Simulation summary

BiTeO [I4/mmm, no. 139] / PET-OMAD-S (machine-learned potential) / bulk modulus: 68 GPa
Cu3Si [P63/mmc] / r2SCAN+SOC / energy of formation: -0.05 eV/atom; vs experimental value: Cu3Si (phase not stated): formation enthalpy -13.6 kJ/mol
CaRhO$_{6}$Cl [P312, no. 149] / r2SCAN meta-GGA (remark: doubtful: two programs disagree under PBEsol) / mean electron mass: 2.65 m_e
Sr2MnO3 [Immm] / GGA-PBEsol (remark: without LO-TO splitting) / top optical phonon: 538 cm-1